{"formula": "amorphous InGaZnO4 (cooled at 3 K/ps)", "case": "Zn atom (bonded to 4 O and 1 H; to 4 O without the defect; 1.87 Å from the defect) at interstitial H (charge -1; as H on metal; nearest metals Zn at 1.7 Å, Zn at 1.9 Å, In at 2.2 Å, Ga at 2.7 Å and Ga at 3.1 Å)", "xc": "r2SCAN", "remark": "not checked against measurements; a learned potential made the glass; usually not the lowest form at this charge; includes a lasting rearrangement of the glass; without the cell's charged background, about 0.2 eV higher per unit of positive charge; with the core hole its sign may differ", "initial-state Zn 1s binding-energy shift (relative to its element's mean in the defect-free film) [eV]": 0.14, "initial-state Zn 1s binding-energy shift (relative to the same atom without the defect) [eV]": -0.04}
{"formula": "4H-SiC", "case": "Ir in an interstitial position, N↑ − N↓ equivalent to 1 μB at q = +2 and 0 μB at q = +1, higher-lying local minimum at q = +1", "xc": "r2SCAN", "remark": "one charge is never the lowest (negative U); a lower electronic state was found; such energies were too low in their lab check", "vertical emission energy if radiative (electron capture at charge +2) [eV]": 0.77, "vertical photoionization energy (electron release from charge +1) [eV]": 2.06, "vertical emission energy if radiative (hole capture at charge +1) [eV]": 0.55, "vertical photoionization energy (hole release from charge +2) [eV]": 1.84}
{"formula": "the reaction Mo(CH2CHCH2)Cp(CO)2* → Mo(CH2CHCH2)Cp(CO)* + CO* on Mo(110) precovered with 11.4 H per nm²", "case": "1.75 nm² cell", "xc": "harmonic transition-state theory on optB88-vdW//rev-vdW-DF2", "remark": "the same calculation in rev-vdW-DF2 missed its lab check on clean surfaces' barriers; an adsorbed state may be short-lived; no saddle, as the path falls straight to the products; may be too fast, as any rise to the separated fragments isn't counted", "log10 of the forward rate constant in s⁻¹ (200 °C)": 11.8, "log10 of the forward rate constant in s⁻¹ (300 °C)": 12.1, "log10 of the forward rate constant in s⁻¹ (400 °C)": 12.4}
{"formula": "silanol-terminated SiO2 (α-cristobalite, (101) face) with 4.9 single ≡Si–OH sites per nm²", "case": "surface O atom (bonded to H and Si, and to Al of the adsorbate; 0.1 Å below the adsorbate-free surface's top heavy atom) beside the adsorbed product of the step O-AlMe(OiPr)* + H → O-AlMe(OCMe2)* + H2 (earlier: AlMe2(OiPr) monomer binds at O-H and loses Me as CH4), adsorbed at an areal density of 0.61/nm²", "xc": "r2SCAN on r2SCAN+rVV10 geometries", "remark": "the product may have lower forms", "Bader charge of O (ground state) [e]": -1.52, "Bader charge of O (with the core hole, counting its charge) [e]": -0.93}
{"formula": "cyclo-C(CHCH)CCCHCH_ads at the Ru(10-15) surface", "xc": "rev-vdW-DF2", "shortest bond from adsorbate C to surface Ru [Å]": 2.02, "longest C-C bond length within the adsorbate [Å]": 1.48}
{"formula": "SiH2Cl2 on an unpassivated rutile TiO2(110) surface", "case": "molecularly adsorbed at 0.87 per nm²", "xc": "r2SCAN+rVV10", "remark": "at best metastable, as a reacted form is lower in r2SCAN+rVV10", "deformation energy of the surface [eV]": 0.06, "deformation energy of the adsorbate [eV]": 0.02, "interaction energy of the deformed adsorbate and surface [eV]": -0.91, "nonlocal dispersion term of the adsorption energy [eV]": -0.38, "zero-point energy change on adsorption [eV]": 0.03, "highest harmonic wavenumber of the adsorbate [cm-1]": 2339}
{"formula": "(2×2)-O_fcc/Ir(111) at θ_O = 0.25", "case": "Cl atom (bonded to B, and to Ir of the surface; one of 2 alike) of intact adsorbed BCl3, adsorbed at an areal density of 0.98/nm²", "xc": "PBEsol ΔSCF on r2SCAN+rVV10 geometries", "remark": "its lab check passed, but had no case like this; partly dissociated, with a bond stretched by over 18%; a bond of the surface opens", "core-level Cl 2p3/2 binding energy (from the Fermi level, calibrated to one measured line) [eV]": 198.20}
{"formula": "free-standing HfO2 slab (parent phase: tetragonal P42/nmc, orientation: (001), cation layers: 4)", "case": "indices in the a, b, c = 3.6, 3.6, 5.2 Å setting, adsorbate-free", "xc": "LDA on r2SCAN+rVV10 geometries", "remark": "not checked against measurements", "energy of the crystal that it was cut from relative to the bulk monoclinic (P21/c) phase [meV per cation]": 114.6}
{"formula": "isolated W adatom on W(110) with 0.25 ML of In substituted into the surface layer", "xc": "r2SCAN+rVV10", "remark": "not checked against measurements; the adatom is metastable, as it's lower once it enters or rearranges the surface; the added element's arrangement is assumed", "hopping diffusion barrier in the easiest direction [eV]": 2.668, "barrier for exchange with a surface atom [eV]": 2.592}
{"formula": "VSi2", "sg": "P6_222", "case": "C in an interstitial position", "xc": "PBEsol + defect scattering theory", "remark": "not checked against measurements; only the initial slope, as a whole at.% may add far less", "residual resistivity in the dilute limit (averaged over directions) [μΩ cm per at.%]": 52.3}
{"formula": "otherwise H-covered Si(001)-2×1", "case": "reaction Ge2H6(g) → Ge2H5* + H* (dissociative adsorption) at the two atoms of one dimer (bare Si and bare Si), 2.36 nm² cell", "xc": "HSE06-D3(BJ)//r2SCAN+rVV10", "remark": "not checked against measurements", "adsorption energy before reaction (negative if bound) [eV]": -0.67, "reaction energy (from the separated reactants to the product) [eV]": -2.84}
{"formula": "reaction Co(iPr-dad)* → Co(CH3CH(CH3)NCHCHNC(CH3)CH3)* + H* on Al/Co-terminated CoAl(110)", "case": "iPr-dad: 1,4-diisopropyl-1,4-diazabutadiene", "xc": "rev-vdW-DF2", "remark": "this method missed its lab check", "activation barrier from the adsorbed reactant [eV]": 0.12}